- rhombohedral AlGa$_2$InO$_6$ [R3, #146], Pb dopant on an Al site (Pb$_{\mathrm{Al}}$), substituted fraction x = 1/4: DFT (LDA) total magnetic moment per cell 0.926 μB, maximum site-projected spin moment 0.432 μB
- orthorhombic BeZrSi [Cmcm, #63], neutral vacant Si site (Va$_{\mathrm{Si}}$), biaxially strained by +0.75% in the (10-10) plane (ordered-cell indices), supercell of 24 atoms, chemical potentials of the pure elements: DFT-PBEsol ΔE$_f$ 3.79 eV
- delta′-niobium(III) nitride: DFT-PBE electronic density of states near the Fermi level (within about 0.2 eV) 0.201 states/eV per atom, ⟨v$_F$⟩ 4.733 10⁵ m/s
- Zr5C3Si2 [C2/m], Al substituting for Si, 1 in 6: DFT (LDA) lattice parameter a 5.680 Å, b-axis lattice constant 3.280 Å, cell parameter along the c axis 16.30 Å, average bond length at the dopant site (6 nearest neighbors) 2.882 Å, volumetric strain based on volume per atom 0.881 %
- orthorhombic Sn$_2$NiCu$_3$Ag$_2$ [Amm2, #38], Bi dopant on a Sn site (Bi$_{\mathrm{Sn}}$) (site 1 of 2), 25% Bi doping: DFT-PBEsol electronic density of states near the Fermi level (within about 0.4 eV) 0.375 states/eV per atom
- rhombohedral HgCdS$_2$(11-20) slab [R3m, #160], 6.3-Å-thick slab: DFT-PBEsol computed min. direct gap 1.208 eV
- trigonal Al$_2$CaCGe [P3m1, #156], neutral vacant Ge site (Va$_{\mathrm{Ge}}$), supercell size: 30 atoms, reference: pure elements: DFT (LDA) (remark: doubtful: it includes the strain energy of another functional's geometry) ΔE$_f$ 1.57 eV
- cubic cobalt sulfoantimonide [P2$_1$3, #198]: DFT-PBEsol directionally averaged hole effective mass (harmonic mean) 0.481 m0
- CuBr2 [C2/m], sheet, 1 layer: PBE+D3(BJ) cleaving energy 0.30 J m⁻²
- PtTe [R-3m], (10-11) surface, 6.8 Å film: PW91 electronic density of states near the Fermi level (within about 0.2 eV) 0.452 states/eV per atom
- monoclinic Ga$_2$BP$_3$ [Pm, #6], Zn dopant on a Ga site (Zn$_{\mathrm{Ga}}$) (site 4 of 4), substituted fraction x = 1/8: DFT-PBE substitutional energy 0.65 eV
- Hf8N5 [P-4m2], P substituting for N (site 3 of 4), 1 in 10: DFT-PBEsol substitutional energy 3.30 eV